First-principles data

According to DFT-r2SCAN, AgZrTiS4 in Imm2, No. 44 has a bulk elastic modulus of 79 GPa.

According to DFT-r2SCAN, the 121Sb Mössbauer spectrum of Sc3Rh4Sb in R-3m has an isomeric shift of Sb referred to InSb of 2.84 mm/s, an e²qQ for Sb of 1.47 mm/s, a zz component of the Sb electric-field-gradient tensor in its principal axis system of -3.36 ×10²¹ V/m² and a Sb quadrupolar asymmetry parameter ηQ of 0.00.

According to DFT-r2SCAN, LaZrNi2 in P4/mmm, No. 123 has a plasma frequency ωp of 4.92 eV, a √⟨v_F²⟩ of 4.40 ×10⁵ m/s, an electrical resistivity times electron MFP of 9.69 ×10⁻¹⁶ Ω m², a minimum unscreened plasma frequency of 3.88 eV, a largest intraband plasma frequency of 5.36 eV and a product of resistivity and electron mean free path along the most favourable axis of 8.38 ×10⁻¹⁶ Ω m².

At the DFT-r2SCAN level, W6AlGe in Pm-3, No. 200 shows a density of states at the Fermi energy of 0.44 per eV per atom.

Experiment gives CdTiO3 (perovskite, Pnma) a bulk modulus of 212 GPa (isotropic aggregate). According to DFT-r2SCAN, ilmenite-type CdTiO3 has a band gap pressure coefficient of 18.0 meV/GPa, a calculated bandgap volume deformation potential αV of -3.01 eV, a calculated slope of the minimum direct gap vs. ln(V/V0) of -2.57 eV and a bulk modulus of elasticity of 167 GPa.

According to DFT-r2SCAN, MgPdRh2O6 in Cmmm, No. 65 has a reflectance at 450 nm of 33 %, a reflectance at 550 nm of 28 %, a reflectance at 633 nm of 24 % and a reflectance at 650 nm of 24 %.

According to r2SCAN+rVV10, C12H14Br2SiZr in C2/c, No. 15 has a minimum C–H interatomic distance of 1.08 Å, a C–C nearest-neighbor distance of 1.40 Å, a minimum Si–C interatomic distance of 1.85 Å, a minimum Zr–C interatomic distance of 2.48 Å and a minimum Zr–Br interatomic distance of 2.61 Å.

According to DFT-r2SCAN, Nb6WAl in Amm2, No. 38 has a zz component of the W electric-field-gradient tensor in its principal axis system of -8.30 ×10²¹ V/m², a W quadrupolar asymmetry parameter ηQ of 0.02, a zz component of the Al electric-field-gradient tensor in its principal axis system of 0.49 ×10²¹ V/m², an Al quadrupolar asymmetry parameter ηQ of 0.51, a magnitude of the Al quadrupole coupling constant of 1.74 MHz and a highest nuclear quadrupole resonance frequency of aluminum of 0.499 MHz.